DFT results

ZnBe₃Se₄ (Pmm2, no. 25), carriers: holes by a model fitted to full electron-phonon transport (PBEsol, on bands fitted to HSE06's, with spin-orbit coupling) -> optimal orientation-averaged p-type S²σ from a model fitted to full e-ph matrix elements 8.3 μW/(cm K²)
K₂Hg (Cmcm, no. 63) by r2SCAN -> density ρ 2.84 g cm⁻³, decomposition energy (negative if stable) 53 meV atom⁻¹, crystal binding energy relative to isolated atoms 0.84 eV atom⁻¹, electronic density of states at the Fermi level N(EF) 0.52 per eV per atom
K₄ZnOS₂ (P2₁/c, no. 14) by HSE06 -> theoretical E_gap 3.16 eV
Cs₃TaNb₂O₆F₆ (Pc, no. 7) by r2SCAN -> density ρ 5.31 g cm⁻³, decomposition energy (negative if stable) 11 meV atom⁻¹, crystal binding energy relative to isolated atoms 5.67 eV atom⁻¹
K₂FeO₄ (Pnma, no. 62) by r2SCAN+U -> density ρ 2.89 g cm⁻³, decomposition energy (negative if stable) 73 meV atom⁻¹ [expt.: density = 2.829 g/cm³]
Mg₃NiO₄ (Pm3̄m, no. 221), temperature: 300 by Boltzmann equation in PET-OMat, on a structure that the potential relaxed and DFT didn't (remark: without scattering by spins) -> direction-averaged lattice thermal conductivity at 300 K from the phonon BTE with a machine-learning interatomic potential 26.80 W/m·K, largest eigenvalue of the κl tensor at 300 K (MLIP + BTE) 26.80 W/m·K, phonon thermal conductivity κph in the direction where it is lowest, from the Boltzmann equation with an ML potential at 300 K 26.80 W/m·K, lattice thermal conductivity anisotropy ratio κ_max/κ_min at 300 K (BTE, machine-learned potential) 1.00, mean phonon thermal conductivity κph at 300 K for isotopically pure material (Boltzmann transport, machine-learned force field) 28.01 W/m·K, aa component of the lattice thermal conductivity tensor at 300 K (phonon Boltzmann equation, ML interatomic potential) 26.80 W/m·K
K₃IrB (P4/nmm, no. 129) by r2SCAN -> compression modulus 17 GPa
rock-salt SiTe by r2SCAN+rVV10 -> magnetic moment 0.00 μB/atom
NaCr3Te3 (P63/m) by r2SCAN -> magnetic moment 0.00 μB/atom
Sm₂Au₉Al₃(111) surface (C2/c, no. 15) by r2SCAN -> specific surface energy 1.11 J/m^2
RbSbF₄ (Ama2, no. 40) by r2SCAN -> volume per atom 18.6 A^3/atom
CdSn₂TeO₈ (C2/m, no. 12) by r2SCAN -> density ρ 6.78 g cm⁻³, crystal binding energy relative to isolated atoms 4.22 eV atom⁻¹